Q: What does transition-state theory on rev-vdW-DF2//r2SCAN+rVV10 (no better than guessing on published processes) give for the initial uptake of GeCl4 with no inhibitor on Si0.5Ge0.5(100)-(2×1) with two Cl per dimer, one on each atom, compared with amorphous SiO2 at 4.1 OH per nm² (precursor supplied at 10 Pa) (remark: this method missed its lab check on sticking probabilities; first steps on ideal surfaces, not a film's selectivity; one patch of a glass that a learned potential made; the limits are for a further step that takes 1 s or no time; the reference surface relaxed to a lower form; the slab has a lower form; this approach missed its lab check on selectivity; uptake on Cl-terminated SiGe may be too low; uptake on SiO2 may be too high)?
A: The lower limit of [log10 R_uptake(Cl-terminated SiGe) − log10 R_uptake(SiO2)] at 400 °C is -14.8, the lower limit of [log10 R_uptake(Cl-terminated SiGe) − log10 R_uptake(SiO2)] at 500 °C is -14.4, the lower limit of [log10 R_uptake(Cl-terminated SiGe) − log10 R_uptake(SiO2)] at 600 °C is -14.2, the upper bound on log10 of the uptake rate ratio of Cl-terminated SiGe to SiO2 at 400 °C is -13.2, the upper bound on log10 of the uptake rate ratio of Cl-terminated SiGe to SiO2 at 500 °C is -11.4 and the upper bound on log10 of the uptake rate ratio of Cl-terminated SiGe to SiO2 at 600 °C is -10.0.